Calculated properties

Q: What does r²SCAN give for an In$_3$Al$_2$N$_2$P$_3$(010) slab (Imm2, No. 44) (slab thickness = 7.7 Å)?
A: The surface formation energy is 1.0 J m⁻².

Task: estimate the r²SCAN result for a BaLa$_2$O$_2$(101) slab (I4/mmm, No. 139) (slab thickness = 4.1 Å).
Answer: surface formation energy 0.5 J m⁻²

Task: estimate the r²SCAN result for the (311) surface of L12 Ni3Ge (Pm-3m) (4.3 Å film).
Answer: surface formation energy 2.0 J m⁻²

Task: estimate the optB88-vdW result for a Sc$_3$RhGa$_2$(110) slab (P4/mmm, No. 123) (slab thickness = 9.3 Å) (remark: doubtful: it includes the strain energy of another functional's geometry).
Answer: surface formation energy 1.4 J m⁻²